At the r2SCAN meta-GGA level, tetragonal C5Hf4Ti [I4/m] shows a formation energy of -1.03 eV/atom.
At the the study of doping limits (r2SCAN+rVV10, against HSE06's band edges) level, monoclinic Ag2GeIn2Se6 [Cc] shows a n-type doping limit below the conduction-band bottom of -0.01 eV and a p-type doping limit above the valence-band top of 0.34 eV.